Calculated properties

Ru(0001) (clean surface), C atom (bonded to 2 H, C and Ru) of intact adsorbed RuCpEt(CO)2, coverage 0.99 per nm² by r²SCAN ΔSCF on r²SCAN+rVV10 geometries (remark: its lab check passed, but had no case like this; at best metastable, as a reacted form is lower) -> C 1s binding energy (referenced to the Fermi level, calibrated to one measured line) 283.44 eV
a-SiO$_2$ (4.1 OH/nm²), C atom (in C4H12NSi; bonded to 3 H and C; one of 3 alike) of the adsorbed product of the step O-H* + SiH2(NHtBu)2 → O-SiH2(NHtBu)* + tBuNH2, coverage 0.69 per nm² by PBEsol ΔSCF on r²SCAN+rVV10 geometries (remark: its lab check passed, but had no case like this; one small patch, and a learned potential made the glass; the surface is metastable, as it has a lower form; the product may have lower forms) -> carbon 1s ionisation energy referred to the adsorbate-free surface's vacuum level after calibration against a single measured line 289.97 eV
amorphous Al2O3 with 7.2 OH per nm², C atom (bonded to H, O and 2 C) of intact adsorbed iPrOH, coverage 0.90 per nm² by HSE06 ΔSCF on r²SCAN+rVV10 geometries (remark: one small patch, and a learned potential made the glass; the surface is metastable, as it has a lower form) -> carbon 1s ionisation energy referred to the adsorbate-free surface's vacuum level after calibration against a single measured line 292.65 eV
Mo(110)-(2×1) with 0.5 ML of O in threefold hollow sites, C atom (bonded to 3 H and Si; one of 3 alike) of intact adsorbed SiHMe3, coverage 0.89 per nm² by PBEsol ΔSCF on r²SCAN+rVV10 geometries (remark: its lab check passed, but had no case like this; at best metastable, as a reacted form is lower; the hole is probably overscreened in this small cell) -> C 1s binding energy (referenced to the Fermi level, calibrated to one measured line) 284.22 eV
surface-hydroxylated m-HfO$_2$(001) (7.6 OH_br/nm²), C atom (in C6H18N3Sn; bonded to 3 H and N; C-N 1.48 Å; one of 5 alike) of the adsorbed product of the step O-H* + Sn(NMe2)4 → O-Sn(NMe2)3* + HNMe2, coverage 0.95 per nm² by HSE06 ΔSCF on r²SCAN+rVV10 geometries (remark: its lab check passed, but had no case like this; the product may have lower forms) -> carbon 1s ionisation energy referred to the adsorbate-free surface's vacuum level after calibration against a single measured line 290.20 eV